Computed values

Calculations on tetragonal SiTe2(110) surface in I-42d (20.0 Å slab) with PBEsol yield a conduction band minimum below the vacuum level of 4.6 eV.
With PBEsol, we obtain for a sheet of W2MoS5Se (remark: doubtful) a conduction band minimum below the vacuum level of 4.1 eV.
With PBEsol, we obtain for hexagonal Ta5NbN6(10-10) surface in P-62m (9.0 Å slab) a WF of 4.7 eV.
Experiment gives bulk PbCl2 (orthorhombic, Pnma) a band gap of 4.86 eV (5 K, from n=1 and n=2 excitons, assumed hydrogenic, exciton series). Calculations on a (100) slab of cotunnite (PbCl2) (7.5 Å slab) with HSE06@PBE yield a calculated E_gap of 3.8 eV.